GeSi2O6 (C222), +1% uniaxial strain along [001] / rigid-ion Morse (force field) / energy relative to the unstrained cell: 0.405 meV/atom / uniaxial stress, positive in tension: 0.893 GPa
cubic K2SnBr6 (Fm-3m), -0.5% biaxial strain in the (110) plane / GGA-PBE / energy relative to the unstrained cell: 0.107 meV/atom / mean in-plane stress, positive in tension: -0.097 GPa
Nb2MoWS8, sheet, -1% biaxial strain in its plane / PET-OMat-S (machine-learned potential) / energy relative to the unstrained cell: 2.864 meV/atom / mean in-plane stress, positive in tension: -1.496 N/m
W4S7Te (P3m1), -3% uniaxial strain along [11-20] / PET-OMAD-S+D3(BJ) (machine-learned potential) / energy relative to the unstrained cell: 11.62 meV/atom / uniaxial stress, positive in tension: -7.217 GPa
Sn<sub>4</sub>PbS<sub>5</sub> (I4/mmm), under biaxial strain of -0.75% in the (001) plane / GGA-PBEsol / energy relative to the unstrained cell: 1.506 meV/atom / mean in-plane stress, positive in tension: -1.290 GPa
ordered BeSe<sub>0.75</sub>S<sub>0.25</sub> (P-43m), -3% equibiaxial strain in (111), other strain components zero / PET-OMat-S (machine-learned potential) / energy relative to the unstrained cell: 20.30 meV/atom / mean in-plane stress, positive in tension: -6.966 GPa
ordered Sc<sub>0.8</sub>In<sub>0.2</sub>N (Immm), under biaxial strain of +1.6% in the (010) plane / PET-MAD-S 1.6 (machine-learned potential) / energy relative to the unstrained cell: 7.060 meV/atom / mean in-plane stress, positive in tension: 5.859 GPa
ordered InSb<sub>0.25</sub>As<sub>0.75</sub> (P-43m), under biaxial strain of +1% in the (001) plane / GGA-PBEsol / energy relative to the unstrained cell: 0.845 meV/atom / mean in-plane stress, positive in tension: 0.619 GPa
calcite (CaCO<sub>3</sub>), [1-100], [0001] shear strain component = +2.25% / GGA-PBE / energy relative to the unstrained cell: 0.635 meV/atom / shear stress: 0.706 GPa
In5GaAs6 (Pm), +1.5% biaxial strain in the (010) plane / PET-OMAD-S (machine-learned potential) / energy relative to the unstrained cell: 4.066 meV/atom / mean in-plane stress, positive in tension: 1.552 GPa
tetragonal TiPbO<sub>3</sub>, -2.25% [001] uniaxial strain, lateral dimensions fixed / GGA-PBE / energy relative to the unstrained cell: 1.439 meV/atom / uniaxial stress, positive in tension: -1.022 GPa
PdInSn2 (P-3m1), +1.2% biaxial strain in the (10-10) plane / PET-OMat-S (machine-learned potential) / energy relative to the unstrained cell: 1.302 meV/atom / mean in-plane stress, positive in tension: 0.702 GPa
Ta<sub>2</sub>HfMgO<sub>8</sub> (C2), +1% [001] uniaxial strain, lateral dimensions fixed / SevenNet-l3i5 (machine-learned potential) / energy relative to the unstrained cell: 1.342 meV/atom / uniaxial stress, positive in tension: 3.772 GPa
Ge<sub>5</sub>Si (Imm2), +1% equibiaxial strain in (001), other strain components zero / Tersoff (force field) / energy relative to the unstrained cell: 2.548 meV/atom / mean in-plane stress, positive in tension: 1.803 GPa
galena (PbS) (Fm-3m), +1% biaxial strain in the (001) plane / LDA / energy relative to the unstrained cell: 2.642 meV/atom / mean in-plane stress, positive in tension: 1.668 GPa
Ge<sub>5</sub>Si<sub>9</sub> (R3m), +1% equibiaxial strain in (10-10), other strain components zero / PET-MAD-S 1.6 (machine-learned potential) / energy relative to the unstrained cell: 2.558 meV/atom / mean in-plane stress, positive in tension: 1.896 GPa
CrCsP<sub>2</sub>Se<sub>7</sub> (C2), +1% [100] uniaxial strain, lateral dimensions fixed / MACE-MPA-0 (machine-learned potential) / energy relative to the unstrained cell: 0.427 meV/atom / uniaxial stress, positive in tension: 0.434 GPa
Zn<sub>2</sub>CdO<sub>3</sub> (Imm2), under biaxial strain of +3% in the (001) plane / GGA-PBEsol / energy relative to the unstrained cell: 4.970 meV/atom / mean in-plane stress, positive in tension: 1.945 GPa
NbZr<sub>2</sub>Hf<sub>2</sub>C<sub>3</sub>N<sub>2</sub> (Imm2), under biaxial strain of -3% in the (100) plane / PET-OMat-S (machine-learned potential) / energy relative to the unstrained cell: 37.95 meV/atom / mean in-plane stress, positive in tension: -17.32 GPa
zinc-blende GaN (F-43m), -2.4% biaxial strain in the (001) plane / GGA-PBEsol / energy relative to the unstrained cell: 11.33 meV/atom / mean in-plane stress, positive in tension: -6.768 GPa
WHfO<sub>5</sub> (Pmn2<sub>1</sub>), -1% uniaxial deformation along [001] / r²SCAN / energy relative to the unstrained cell: 1.008 meV/atom / uniaxial stress, positive in tension: -2.133 GPa
Al<sub>2</sub>Ti<sub>5</sub>C<sub>3</sub> MAX phase, +3% equibiaxial strain in (0001), other strain components zero / MACE-MPA-0 (machine-learned potential) / energy relative to the unstrained cell: 27.61 meV/atom / mean in-plane stress, positive in tension: 10.44 GPa
PbSnO2 (P4mm), +1.2% biaxial strain in the (001) plane / r2SCAN+rVV10 / energy relative to the unstrained cell: 2.544 meV/atom / mean in-plane stress, positive in tension: 1.920 GPa
hcp Ag (P6<sub>3</sub>/mmc), under biaxial strain of -2% in the (0001) plane / LDA (remark: doubtful) / energy relative to the unstrained cell: 10.64 meV/atom